DFT results

Within r²SCAN, the (10-11) surface of Ta3C2 [R-3c] (9.0 Å film) is found to have an electronic DOS in a window of about ±0.2 eV centered on the Fermi energy of 0.520 states/eV per atom. Within PBEsol, the (110) surface of Sc5RhGa4 [P4/mmm] (4.7 Å film) is found to have a work function φ of 3.63 eV. Within M05, the point defect Ge_Ga (site 1 of 2) in Sc₃GaO₆ [R3̄, #148] (site fraction 1/4) is found to have a calculated energy separation between the highest filled and lowest empty states of 0.000 eV. Within HSE06, Cl substituting for C (site 2 of 3) in Nb8C3N5 [Amm2] (1 in 6) is found to have an energy of substitution of 0.68 eV.